crystal, space group, case, theory, total magnetization of the cell [μB], largest atomic spin magnetic moment [μB]
Mn₂VPO₇, "Cm, monoclinic", "Al substitutional on Mn (Al_Mn), 1 in every 8 substituted", r²SCAN+rVV10, 36, 4.282